DFT results

crystal, space group, observed, functional, result
Al3 K1 O5, P2_12_12_1, -, DFT-HSE06, theoretical least direct gap 5.75 eV
Li2ZnGeS4, Pmn21, "Li2ZnGeS4 (β, monoclinic, Pc): band gap 3.49 eV", DFT-HSE06, theoretical least direct gap 3.42 eV
Al2GeTe, I-42d, -, DFT-HSE06, theoretical least direct gap 1.64 eV; density 3.94 g/cm³; energy above competing phases -1 meV/atom
RbTaTeO6, Imma, -, DFT-HSE06, theoretical least direct gap 4.56 eV
F6 Ta1 Tl1, R-3, -, DFT-r2SCAN, theoretical least direct gap 5.50 eV
Ba1 Ce1 O4 Sr1, Pnma, -, DFT-HSE06, theoretical least direct gap 3.47 eV
NaSr4GdYAl(BO3)6, P1, -, DFT-HSE06, theoretical least direct gap 6.75 eV
Ca3 Ga4 O9, Cmm2, -, DFT-HSE06, theoretical least direct gap 4.44 eV; theoretical band gap with spin-orbit coupling 4.44 eV; density 4.20 g/cm³; energy above competing phases -2 meV/atom
CaY2Te4, R-3m, -, DFT-HSE06, theoretical least direct gap 2.47 eV; theoretical band gap with spin-orbit coupling 1.46 eV
triclinic cupric tungstate, -, -, DFT-HSE06, theoretical least direct gap 3.59 eV
SrCu2SnSe4 (copper strontium tin selenide), Ama2, -, DFT-HSE06, theoretical least direct gap 1.46 eV; theoretical band gap with spin-orbit coupling 1.39 eV
Ca2 Mg1 O6 Te1, P-1, -, DFT-HSE06, theoretical least direct gap 5.21 eV; density 4.19 g/cm³; energy above competing phases 48 meV/atom
Bi2 Ge1 I2, R-3m, -, HSE06+D3, theoretical least direct gap 0.36 eV; theoretical band gap with spin-orbit coupling 0.00 eV; density 7.20 g/cm³; energy above competing phases 122 meV/atom
α-magnesium pyrovanadate, -, "Mg2V2O7 (triclinic, P-1): density 3.1 g/cm³", DFT-HSE06, theoretical least direct gap 4.91 eV; density 3.38 g/cm³; energy above competing phases 11 meV/atom
Mo1 N4 Zn3, I-42m, -, DFT-HSE06, theoretical least direct gap 3.03 eV; theoretical band gap with spin-orbit coupling 2.88 eV; density 5.95 g/cm³; energy above competing phases 16 meV/atom
CaB2O4 (calcium metaborate), P2_1, "CaB2O4 (calciborite, Pccn): density 2.878 g/cm³", DFT-HSE06, theoretical least direct gap 8.39 eV; density 3.33 g/cm³; energy above competing phases 47 meV/atom
BaCa4S5, I4/mmm, -, DFT-HSE06, theoretical least direct gap 3.17 eV; theoretical band gap with spin-orbit coupling 3.04 eV
Li2HgAl2S5, C2221, -, DFT-HSE06, theoretical least direct gap 3.41 eV
LuAG (lutetium aluminium garnet), -, "optical gap 7.5 eV (garnet, Ce3+-activated phosphor host)", DFT-HSE06, theoretical least direct gap 6.66 eV
Hf1 Mn1 O3, R3c, -, r2SCANh, theoretical least direct gap 4.27 eV; theoretical band gap with spin-orbit coupling 4.23 eV; density 7.83 g/cm³; energy above competing phases 16 meV/atom
Cs1 Gd2 O4 Rb1, P-6m2, -, DFT-HSE06, theoretical least direct gap 4.49 eV; theoretical band gap with spin-orbit coupling 4.40 eV
Rb4LiSc2CuP4, I222, -, DFT-HSE06, theoretical least direct gap 1.65 eV; theoretical band gap with spin-orbit coupling 1.58 eV
AlAsO4 (aluminum orthoarsenate), P-1, -, DFT-HSE06, theoretical least direct gap 5.65 eV
MgGa2SnN4, I-42m, -, DFT-HSE06, theoretical least direct gap 2.44 eV; theoretical band gap with spin-orbit coupling 2.43 eV; density 5.61 g/cm³; energy above competing phases 46 meV/atom
Lu2 O2 Te1, Pnma, -, DFT-HSE06, theoretical least direct gap 2.70 eV; theoretical band gap with spin-orbit coupling 2.31 eV
Ag2 Be1 Hf1 Te4, P-42m, -, DFT-HSE06, theoretical least direct gap 2.36 eV; theoretical band gap with spin-orbit coupling 1.87 eV; density 6.02 g/cm³; energy above competing phases 19 meV/atom
Ce7Y2Pt2Pa2O24, Imm2, -, DFT-HSE06, theoretical least direct gap 2.12 eV
Al12 O17, P6_3/mmc, -, DFT-r2SCAN, theoretical least direct gap 3.75 eV
Al1 Fe2 V1, P4/mmm, -, DFT-HSE06, theoretical least direct gap 1.20 eV
LiSbO3 (lithium metaantimonate), R-3, -, DFT-HSE06, theoretical least direct gap 4.74 eV; theoretical band gap with spin-orbit coupling 4.58 eV
CaAgAsO4, Pnma, -, DFT-HSE06, theoretical least direct gap 3.49 eV; theoretical band gap with spin-orbit coupling 3.42 eV; density 4.55 g/cm³; energy above competing phases -17 meV/atom
B2 Ga5 Gd1 Ge6 H8 Na8 O24, P-4, -, PBE0, theoretical least direct gap 6.21 eV; density 3.26 g/cm³; energy above competing phases 103 meV/atom